Calculated properties

- B1 rubidium fluoride: r²SCAN shear modulus 14.1 GPa, modulus of elasticity in tension 36.7 GPa, Poisson's ratio (μ) 0.30, density ρ 3.88 g/cm³, bulk modulus under hydrostatic loading 30.4 GPa, A^U 1.4 [experiment: shear modulus 12.84 GPa (NaCl structure, polycrystal, 298 K, Voigt-Reuss-Hill average of single-crystal constants, from single-crystal elastic constants), Young's modulus 33.35 GPa (NaCl structure, polycrystal, 298 K, Voigt-Reuss-Hill average of single-crystal constants, from single-crystal elastic constants), Poisson's ratio 0.299 (rock salt, 295 K, Hill average of single-crystal constants, ultrasonic pulse), density 3.8665 g/cm³ (NaCl structure), bulk modulus 26.2 GPa (rocksalt, 293 K)]
- monoclinic HfTi₂NiPd₃As₄ (Pm, no. 6): r²SCAN shear modulus 58.6 GPa, modulus of elasticity in tension 154 GPa, Poisson's ratio (μ) 0.32, density ρ 8.69 g/cm³, bulk modulus under hydrostatic loading 140 GPa, A^U 0.21